rev-vdW-DF2//r²SCAN+rVV10 gives the etch step *Al + *OH + HF(g) + HF(g) → *Al-F + HF(g) + H2O(g) (HF turning OH into H2O, with a second HF as the proton's relay) on AlN(0001) with OH and H2O coadsorbed on first-layer Al at fractional coverages of 0.75 and 0.25, respectively (computational cell spanning 1.00 nm² in the surface plane) (remark: not checked against measurements; a higher saddle may lie on the way; other bonds change too; the polar slab has an unscreened field; the saddle covers only a later part of the step; the surface is metastable, as it has a lower form) an activation energy from the adsorbed state of 0.73 eV, a relative TS energy (separated reactants = 0) of -0.86 eV and an overall activation barrier including desorption (largest uphill energy difference from any state to a later one) of 1.21 eV.